Nb2Li6PO6 (P1), middle dopant pair by r2SCAN meta-GGA (remark: doubtful) => defect pairing energy (negative when pairing is favourable) -0.402 eV
RuO3 (P6322), (11-20) surface, 4.7 Å film by HSE06 hybrid DFT (remark: doubtful) => conduction band minimum below the vacuum level 6.55 eV